Formula  Symmetry  Case  Method  Net moment [μB per atom]
orthorhombic chromium diselenide  Cmcm  -  rVV10  0.00
orthorhombic Mg2NiO3  Immm  uniaxial strain ∥ [100]: -1.5%  r²SCAN+rVV10  0.00